Calculations on a shorted capacitor of tetragonal (P4mm) PbTiO3 (001) between Ir(001) electrodes (16 cation planes thick, ending in TiO2 below and PbO above, fcc Ir strained to fit the film, abrupt single-domain model, polarized toward the top interface, planes counted from the interface that the polarization points away from) with r²SCAN+rVV10 (remark: not checked against measurements) yield a local cation–anion polar displacement normal to the interface at cation plane 1 of 0.32 Å, a local cation–anion polar displacement normal to the interface at cation plane 2 of 0.51 Å, a local cation–anion polar displacement normal to the interface at cation plane 3 of 0.36 Å, a local cation–anion polar displacement normal to the interface at cation plane 4 of 0.51 Å, a local cation–anion polar displacement normal to the interface at cation plane 5 of 0.36 Å and a local cation–anion polar displacement normal to the interface at cation plane 6 of 0.51 Å.
Calculations on a zero-bias MIM junction of FE HfO2(111) (Pca2_1) with Ru(0001) on both sides (6 cation planes thick, hcp Ru strained to fit the film, abrupt single-domain model, polarization counted from cubic fluorite, with 1/2 O added for each outermost cation at its top interface, polarized toward the top interface, planes counted from the interface that the polarization points away from) with r²SCAN+rVV10 (remark: not checked against measurements) yield a local cation–anion polar displacement normal to the interface at cation plane 1 of 0.17 Å, a local cation–anion polar displacement normal to the interface at cation plane 2 of 0.20 Å, a local cation–anion polar displacement normal to the interface at cation plane 3 of 0.19 Å, a local cation–anion polar displacement normal to the interface at cation plane 4 of 0.20 Å, a local cation–anion polar displacement normal to the interface at cation plane 5 of 0.19 Å and a local cation–anion polar displacement normal to the interface at cation plane 6 of 0.19 Å.